* gaseous SF2Cl, name: chlorodifluorosulfur: ωB97M-V//ωB97X-D3(BJ) sulfur 3p content of the orbital vacated by vertical electron removal 51 %, chlorine 3p content of the orbital vacated by vertical electron removal 28 %, fluorine 2p content of the orbital vacated by vertical electron removal 17 %, rms radius of the orbital vacated by ionization without geometry relaxation 1.6 Å
* gaseous Ga(SMe)3, name: tris(methanethiolato)gallium: ωB97M-V//ωB97X-D3(BJ) sulfur 3p content of the orbital vacated by vertical electron removal 92 %, hydrogen 1s content of the orbital vacated by vertical electron removal 5 %, rms radius of the orbital vacated by ionization without geometry relaxation 2.0 Å